InLaY₂ [I4̄m2] by PBEsol → bulk modulus B0 48 GPa
Ca₂InIr₂Sn₃ [Cm], neutral Snᵢ defect, 32-atom cell, chemical potentials of the pure elements by PET-OMat-S (machine-learned potential) → formation energy E_f 2.26 eV